Computed values

With MS-PBEl, we obtain for Bi₂Sb₂AsP₃ (space group Cm, no. 8) (remark: doubtful: it includes the strain energy of another functional's geometry) a mixing enthalpy with respect to Pm BiSbAs₂ and Pm BiSbP₂ of -1.092 meV per atom.